DFT results

Task: estimate the MACE-MPA-0 (machine-learned potential) result for ScMnSi (P4/nmm).
Answer: Hill shear modulus 59.23 GPa, Young's modulus E in the Hill approximation 148.3 GPa, C<sub>11</sub> 144.0 GPa, C<sub>12</sub> 86.02 GPa, C<sub>13</sub> 66.68 GPa and C<sub>33</sub> 169.3 GPa

Task: estimate the PET-OMat-S (machine-learned potential) result for Ag6P2TeS7 (Pm).
Answer: Hill shear modulus 13.53 GPa, Young's modulus E in the Hill approximation 36.68 GPa, highest phonon frequency at q = 0 for the cell used in the calculation 491.6 cm-1, ΔE<sub>mix</sub> vs. Pmn21 Ag<sub>3</sub>PS<sub>4</sub> and Pmn21 Ag<sub>3</sub>PTe<sub>4</sub> 17.14 meV/atom, ν (Hill average) 0.355 and v<sub>L</sub> (polycrystal) 3.531 km s⁻¹

Q: What does PBEsol give for SrRh<sub>2</sub>SiGe (P4/nmm, tetragonal)?
A: The Hill shear modulus is 47.14 GPa, the Young's modulus E in the Hill approximation is 125.9 GPa, the C<sub>11</sub> is 183.5 GPa, the C<sub>12</sub> is 109.6 GPa, the C<sub>13</sub> is 100.3 GPa and the C<sub>33</sub> is 163.3 GPa.

Task: estimate the SOGGA result for PtPd<sub>2</sub>Ag<sub>3</sub> (P-3m1, trigonal).
Answer: Hill shear modulus 53.86 GPa, Young's modulus E in the Hill approximation 146.7 GPa, C<sub>11</sub> 275.6 GPa, C<sub>12</sub> 135.5 GPa, C<sub>13</sub> 122.1 GPa and C<sub>33</sub> 279.7 GPa

Task: estimate the PET-OMAD-S (machine-learned potential) result for InGa<sub>3</sub>Al<sub>4</sub>Sb<sub>8</sub> (C2, monoclinic).
Answer: Hill shear modulus 27.25 GPa, Young's modulus E in the Hill approximation 69.02 GPa, highest phonon frequency at q = 0 for the cell used in the calculation 321.4 cm-1, ν (Hill average) 0.267, theoretical Vickers hardness (H<sub>v</sub>, empirical model) 4.114 GPa and v<sub>L</sub> (polycrystal) 4.165 km s⁻¹

Task: estimate the PET-OMat-S (machine-learned potential) result for Ti6Mo3WRh2 (I4mm).
Answer: Hill shear modulus 39.85 GPa, Young's modulus E in the Hill approximation 111.2 GPa, highest phonon frequency at q = 0 for the cell used in the calculation 282.4 cm-1, ΔE<sub>mix</sub> vs. P4/mmm Ti<sub>3</sub>Mo<sub>2</sub>Rh and P4/mmm Ti<sub>3</sub>W<sub>2</sub>Rh -0.287 meV/atom, ν (Hill average) 0.395 and v<sub>L</sub> (polycrystal) 5.169 km s⁻¹

Task: estimate the PET-OMAD-S (machine-learned potential) result for Mg2YIn3 (Cmmm).
Answer: Hill shear modulus 29.76 GPa, Young's modulus E in the Hill approximation 74.63 GPa, ν (Hill average) 0.254, v<sub>L</sub> (polycrystal) 3.946 km s⁻¹, isotropic aggregate V<sub>S</sub> 2.267 km s⁻¹ and elastic Debye temperature θ<sub>D</sub> 263.5 K

Task: estimate the HSE06 result for CuGa<sub>2</sub>PS<sub>2</sub> (I-4m2, tetragonal).
Answer: Hill shear modulus 42.38 GPa, Young's modulus E in the Hill approximation 108.3 GPa, C<sub>11</sub> 152.9 GPa, C<sub>12</sub> 33.06 GPa, C<sub>13</sub> 61.54 GPa and C<sub>33</sub> 114.4 GPa